Calculated properties

| formula | system | functional | remark | infrared intensity (per cell, field normal to the surface) [km/mol] |
|---|---|---|---|---|
| α-cristobalite SiO2(101) slab bearing 4.9 single silanols (≡Si-OH) per square nanometer of surface | band of the symmetric Si-N stretch of N bonded to two C and Si (mixed with the symmetric N-C stretch of CH3 bonded to N; one mode per cell) at the reacting site after the step O-SiMe3* + SiH(NMe2)3 → O-SiH(NMe2)2* + SiMe3(NMe2) (earlier: SiMe3(NMe2) binds at O-H and loses NMe2 as HNMe2), cell area 1.6 nm² | r²SCAN+rVV10 | not checked against measurements; the product may have lower forms | 0.1 |